According to RPBE//rev-vdW-DF2, BH3 adsorbed on the Mo(321) surface (remark: the same calculation in rev-vdW-DF2 missed its lab check on binding energies) has a harmonic free energy of adsorption at 10 Pa and 200 °C of -1.15 eV, a harmonic free energy of adsorption at 10 Pa and 300 °C of -0.91 eV and a harmonic free energy of adsorption at 10 Pa and 400 °C of -0.66 eV.
At the r²SCAN+rVV10//rev-vdW-DF2 level, Hhfac adsorbed on Ru(0001) (Hhfac: hexafluoroacetylacetone (enol)) (remark: the same calculation in rev-vdW-DF2 missed its lab check on binding energies) shows a harmonic free energy of adsorption at 10 Pa and 200 °C of -1.37 eV, a harmonic free energy of adsorption at 10 Pa and 300 °C of -1.06 eV and a harmonic free energy of adsorption at 10 Pa and 400 °C of -0.75 eV.
According to r²SCAN+rVV10//rev-vdW-DF2, I2 adsorbed on Si-terminated t-MoSi2(112) (remark: the same calculation in rev-vdW-DF2 missed its lab check on binding energies) has a harmonic free energy of adsorption at 10 Pa and 200 °C of -0.23 eV, a harmonic free energy of adsorption at 10 Pa and 300 °C of 0.00 eV and a harmonic free energy of adsorption at 10 Pa and 400 °C of 0.23 eV.